{"formula": "cubic Fe₄SiGe₃", "sg": "Im3̄m", "xc": "PBEsol", "E_form [eV/atom]": -0.2}
{"formula": "orthorhombic Sc₄P₃S", "sg": "Cmmm", "xc": "r2SCAN", "E_form [eV/atom]": -1.9}